Computed values

crystal & space group & system & functional & remark & isotropic hyperfine parameter a(⁶⁹Ga) [MHz] & axial hyperfine coupling constant b of ⁶⁹Ga (with A∥ = a + 2b) [MHz] \\
\hline
beta-Ga2O3 & C2/m & Tc on Ga's site, charge +2, spin 1, on the Ga site with 6 O at a mean 2.00 Å, about C1 symmetry, nucleus: Ga with 6 O at 1.91 to 2.16 Å, 3.13 Å from the atom with the most spin & r2SCAN on HSE06 geometries & the isotropic part lacks core polarization; in a test radical the isotropic part was over 25% off the all-electron value & 57.2 & 2.17 \\